Compound & Space group & Case & Functional & Remark & Result \\
\hline
Ge(111), with one H on each top Ge atom & - & etch step (*Ge)SiBr3 + Br(g) → *Ge• + SiBr4(g) (Br• breaking the last Si-Ge back bond, from the Si side), 1.25 nm² cell & r2SCAN+rVV10 & this method missed its lab check on barriers; a barrierless path may exist; its electronic state is in doubt; semilocal DFT tends to lower or remove radicals' barriers; without the halogen atom's spin-orbit coupling & TS energy relative to separated reactants -0.22 eV \\
clean anatase TiO$_2$(101) surface & - & ordered monolayer of the thiol C11H25NS (R-SH → RS* + H*, R = 11-aminoundecyl, H* on a surface anion), areal density 5.17 nm⁻², 2-molecule supercell & optB88-vdW on rev-vdW-DF2 geometries & not checked against measurements; protons moved, so the layer isn't quite the equation's product & reaction energy per molecule relative to the uncoated surface and gas-phase molecules (negative = favorable) -2.20 eV \\
Cl on O's site in amorphous In-Ga-Zn oxide (In:Ga:Zn = 4:1:1) & - & at an O site originally bonded to In at 2.12 Å, In at 2.15 Å, In at 2.17 Å, In at 2.20 Å, Fermi level at the conduction band minimum, against ½Cl2 and ½O2 & DD-PBE0 & a learned potential made the glass; not checked against measurements; one site in one model; includes a lasting rearrangement of the glass & formation energy of the defect in the +1 charge state 1.87 eV \\
OsAl & Pm$\bar{3}$m, No. 221 & substitutional vanadium impurity at the osmium site & r2SCAN meta-GGA & not checked against measurements & dissolution energy of V with elemental bulk V and Os as reference states 0.33 eV \\
SiH$_2$Cl$_2$_ad on the Si termination of tetragonal WSi$_2$(112) already bearing W adatoms at an areal density of 18.5 nm⁻² & - & slab cell with a surface area of 1.24 nm² & RPBE//rev-vdW-DF2 & the same calculation in rev-vdW-DF2 missed its lab check on clean surfaces; the surface itself rearranges; an adsorbed state may be short-lived; it may split as it lands; the layer is metastable; it binds differently on the clean surface & change in adsorption energy relative to the clean surface (positive = weaker binding) -2.99 eV \\
Si dangling bond (backed by two Si and one O) with added O near the interface of HfO2/SiO2 on Si(001) & - & top interface SiO$_2$/Si(001), no. 1, 0.6 Å on the Si side & HISS & one site in one model; one charge is only metastable; a lower structure may be missing; the passivant also bonds to other atoms; the same calculation in HSE06 missed its lab check & E$_t$ − E$_v$ (0/-1), Si -0.07 eV \\
SiF$_3$–OSi(OH)$_3$ + H$_3$O⁺(aq) (Si–O acid hydrolysis, SiO$_2$ cluster model) & - & 1 M etchant, 2 more waters treated explicitly, associative channel, distinct from the lowest-lying path found & ωB97M-V/SMD//B3LYP-D4 & this method missed its lab check; probably too high, as the hydronium must stay beside the bond & ΔG‡(25 °C, largest rise from reactants or any earlier minimum) 73.9 kJ mol⁻¹ \\
titanium disilicide & Fddd, No. 70 & argon interstitial (Ar$_\text{i}$), lowest-energy site, Ar kicks out Si and occupies its site, Ar coordinated by 5 Ti and 10 Si, host Si displaced off-lattice & r2SCAN meta-GGA & rough, from a coarse k-mesh & defect relaxation volume 28.2 Å³ \\
interstitial O near the interface of amorphous Al2O3 on amorphous InGaZnO4 & - & 1.5 Å into the amorphous InGaZnO4 from interface 2, bonded to 1 In + 2 O at charge +2, bonded to 1 Al + 1 Ga + 1 In + 1 Zn at charge -2 & HSE06 hybrid DFT & one site in one model; this method missed its lab check & isotropic HFCC (17O) of the atom with the largest spin population, charge state +1 -51.5 MHz \\
diffusion of ruthenium along the Σ3 (111)[1$\bar{1}$0] symmetrical tilt grain boundary in body-centered cubic molybdenum & - & - & r2SCAN meta-GGA & this method missed its lab check & E$_{seg}$ relative to the most stable bulk Mo site (negative = bound) -1.17 eV \\
gallium mononitride & F$\bar{4}$3m, No. 216 & [111] tensile deformation with full transverse and shear relaxation & r2SCAN meta-GGA & - & ΔV/V$_0$ at 13.6% tensile strain 10.9 %; ΔV/V$_0$ at 15% tensile strain 12.4 %; ΔV/V$_0$ at 17.5% tensile strain 15.5 % \\
vanadium-doped 2H-MoTe$_2$ (P63/mmc) at a doping level of 2.6×10²⁰ atoms/cm³ (2% Mo-site substitution) & - & bulk layered material, ordered neutral dopants, lattice constants fixed at pristine r2SCAN+rVV10 values, SOC neglected & r2SCAN on r2SCAN+rVV10 geometries & not checked against measurements & free holes per dopant 1 \\
grain boundary diffusion of Zn along the Σ5 (310)[001] symmetric tilt grain boundary in fcc Rh & - & - & r2SCAN meta-GGA & this method missed its lab check & activation enthalpy of diffusion in the [001] direction, including any defect formation enthalpy 2.11 eV \\
ZnO:Pb (P6₃mc) with [Pb] = 5.9×10²⁰ cm⁻³ (1.39% of Zn sites) & - & periodic dopants in charge state q = 0, undoped lattice parameters from r2SCAN, w/o SOC & TASK on r2SCAN geometries & not checked against measurements; other states lie between the host-like edges & calculated change in the gap between the host-like VBM and CBM on doping 0.201 eV \\
monoclinic zirconium(IV) oxide & - & strontium–carbon complex (Sr$_\text{Zr}$–C$_\text{O}$), charge +1, spin 1/2, on the O site with 3 Zr at a mean 2.09 Å, about C1 symmetry, nucleus: C with 2 O at 1.35 to 1.44 Å, 3 Zr at 2.43 to 2.77 Å and 1 Sr at 2.54 Å, part of the defect and with the most spin & DD-PBE0 on HSE06 geometries & this charge is never the stable one & ¹³C isotropic hyperfine parameter a$_{iso}$ 97.8 MHz; dipolar ¹³C hyperfine coupling constant T (A∥ = a$_{iso}$ + 2T) 57.7 MHz; integrated spin magnetization in the atom's Voronoi volume 0.552 electrons \\
β-phase ZrF$_4$(100) & - & reaction Zr(tfac)3* + F* + Htfac(g) → Zr(tfac)4* + HF(g) (tfac = trifluoroacetylacetonate) at a top Zr atom (originally bonded to 6 F), 1.54 nm² slab cell & RPBE//r2SCAN+rVV10 & not checked against measurements; a state may be metastable; crowded by its periodic images & ligand uptake energy (negative = exothermic) 1.57 eV \\
YCoGe$_2$ & Cmcm, No. 63 & - & RPBE + Boltzmann transport & the same calculation in r2SCAN missed its lab check & phonon-limited electrical resistivity along a at 295 K 21.4 μΩ-cm; ρ$_b$(295 K), phonon-limited 70.2 μΩ-cm; electrical resistivity due to phonon scattering at 295 K, current along c 16.9 μΩ-cm; ρ$_{ph}$,avg at 295 K (average over directions) 24.9 μΩ-cm \\
2H-aluminium nitride & - & substitutional ruthenium impurity at the aluminum site (Ru$_\text{Al}$), charge -1, spin 1, about C3v symmetry, nucleus: Ru with 4 N at 2.11 to 2.13 Å, part of the defect and with the most spin & DD-PBE0 on HSE06 geometries & transition-metal guests' couplings missed their lab check; the ground state is unsure; the orbital term is left out, and may be large & ¹⁰¹Ru isotropic hyperfine constant 55.3 MHz; ¹⁰¹Ru anisotropic hyperfine constant b (A∥ = a + 2b) 29.8 MHz \\
Ta$_3$N$_5$ in the amorphous state & - & one He atom, lowest-energy site in one cell, centered 2.37 Å from the nearest atom of the pristine glass, shortest contact He–N 2.45 Å & rev-vdW-DF2 on r2SCAN+rVV10 geometries & not checked against measurements; a learned potential made the glass & E(host + dissolved gas) − E(host) − E(free gas) 0.26 eV \\
the reaction Ni(iPr-amd)2(g) + 6 SiH2I2(g) → NiSi2(s) + 2 CH3CH(CH3)NC(CH3)NC(CH3)CH3(g) + 4 SiHI3(g) + 5 H2(g) & - & iPr-amd: N,N'-diisopropylacetamidinate & RPBE//rev-vdW-DF2 & this method missed its lab check, putting depositions too far uphill & electronic energy change of the reaction, ΔE -0.74 eV; reaction Gibbs energy at 200 °C with all gaseous species at partial pressures of 1 bar -3.56 eV; reaction Gibbs energy at 300 °C with all gaseous species at partial pressures of 1 bar -4.05 eV; reaction Gibbs energy at 400 °C with all gaseous species at partial pressures of 1 bar -4.56 eV \\
single H atom bound to the Ir(211) slab already carrying 2.2 C2H5C5H4 fragments per nm² & - & slab cell with a surface area of 1.82 nm² & optB88-vdW//rev-vdW-DF2 & the same calculation in rev-vdW-DF2 missed its lab check on clean surfaces & formation energy with H$_2$(g) as the reference state -0.60 eV \\
clean Cu(111) surface after addition of 18.2 Cl/nm² & - & recoil ejection of Cl from the surface, topmost Cl, bonded to 2 Cu atoms of the slab, initial velocity along the outward normal, 0.66 nm² supercell, T = 0 K & r2SCAN meta-GGA & this method missed its lab check on differences between elements' cohesive energies & rigid dissociation energy for loss of neutral Cl (no atoms relaxed) 3.82 eV \\
In-Zn-O in the amorphous phase (In:Zn at. ratio 1:5) & - & O atom (bonded to 4 Zn; 3.16 Å from the defect) at an O vacancy holding one H (charge +1; as H on metal; the missing O was bonded to 4 Zn; nearest metals Zn at 1.9 Å, Zn at 2.0 Å, Zn at 2.1 Å, Zn at 2.1 Å and Zn at 3.5 Å) & r2SCAN meta-GGA & not checked against measurements; a learned potential made the glass; without the cell's charged background, about 0.2 eV higher per unit of positive charge; with the core hole its sign may differ & O 1s binding energy shift in the initial-state approximation, relative to the O mean in the pristine film -0.40 eV; initial-state O 1s core-level binding energy shift relative to the same atom in the defect-free structure 0.02 eV \\
the gas-phase dissociation MnCp(CO)2(N2) → Mn(CO)2(N2) + Cp & - & - & PBE0-D3(BJ)//ωB97X-D3(BJ) & not checked against measurements; the double hybrid and the other functionals disagree & bond dissociation energy at 0 K 4.01 eV \\
reaction ScCp2Cl* → Sc(cyclo[CCHCHCHCH])CpCl* + H* on Sc/Si-terminated ScSi(010) (axes c < a < b) & - & - & RPBE//rev-vdW-DF2 & this method puts whole depositions too far uphill & surface reaction energy ΔE, each adsorbate in its own cell -0.43 eV \\
a free-standing (100) film of 8 cation layers cut from tetragonal (P42/nmc) HfO2 & - & indexed on a 3.6 × 3.6 × 5.2 Å cell, 2×1 cell, bare & r2SCAN+rVV10 & not checked against measurements; it may have no barrier to the lower form; only metastable & d_7,8 (cation layers numbered from the higher-E$_{vac}$ surface) 1.512 Å \\
clean Pt(111) & - & surface Pt atom (bonded to H and 9 Pt, and to Si of the adsorbate; 0.2 Å above the adsorbate-free surface's top heavy atom; one of 6 alike) beside reacted trisilylamine (split into H3NSi3 (on Pt) and 6 × H (on Pt)), θ = 0.94 nm⁻² & r2SCAN on r2SCAN+rVV10 geometries & other products may be lower & Bader charge on Pt in the ground state -0.47 e; final-state partial charge on Pt from Bader analysis, including the charge of the core hole -0.34 e \\
gaseous Ti(NH2)3 & - & name: triamidotitanium & binary-encounter-Bethe (BEB) theory on G0W0 levels//ωB97X-D3(BJ) & not checked against measurements & k$_{ion}$ (Maxwellian electrons, k$_{BT}$ = 2 eV) 7.4e-16 m³/s; k$_{ion}$ (Maxwellian electrons, k$_{BT}$ = 3 eV) 4.4e-15 m³/s; k$_{ion}$ (Maxwellian electrons, k$_{BT}$ = 5 eV) 2.3e-14 m³/s; k$_{ion}$ (Maxwellian electrons, k$_{BT}$ = 10 eV) 1e-13 m³/s \\
CaMgSi$_2$O$_6$ in the amorphous state & - & reaction Ca-O + H2 → Ca-H + H-O of one molecule with one Ca-O bond, at one 2.45 Å bond picked for a low product, with the attacked Ca bonded to 5 O, and the leaving O to 1 Si, 1 Mg and 1 Ca at angles of 98° and 137° to the bond & rev-vdW-DF2 on r2SCAN+rVV10 geometries & not checked against measurements; a learned potential made the glass; other bonds change too; the search is unsure in glasses with a metal & energy of the pre-reaction complex relative to the gas-phase molecule and the bare glass 0.34 eV \\
an α-In2Se3-type monolayer of Al2SeTe2 (Se-Al-Te-Al-Te from the bottom) & - & the polar form is the one with its fourfold metal below, in the reversed form with its fourfold metal above, on the polar form's lattice & DFT (PBEsol) & not checked against measurements & calculated energy band gap 0.92 eV \\
α-quartz SiO2 & P3221 & C on O's site next to interstitial Li, net spin 0 μB at charge +3 and 1 μB at charge +2 & HSE06 hybrid DFT & the same atoms are lower as another defect; one charge is never the lowest (negative U); the pair isn't bound at some charges; an unsure charge correction & triple donor level (2+/3+) above E$_v$ 1.48 eV; triple donor level (2+/3+) below E$_c$ 6.34 eV \\
rocksalt magnesium monoxide & - & iron interstitial (Fe$_\text{i}$), most stable configuration on the diffusion path & DFT (PBEsol) & a rival form or path lies close; the supercell may bias an open shell's anisotropy; not checked against measurements & minimum principal component of the elastic dipole tensor for q = 0 (positive = expansive) 21.9 eV; median of the three elastic dipole tensor eigenvalues for the defect with charge 0 (positive when the crystal tends to expand) 22.2 eV; largest principal value of the elastic dipole tensor in charge state 0 (positive for lattice expansion) 38.1 eV \\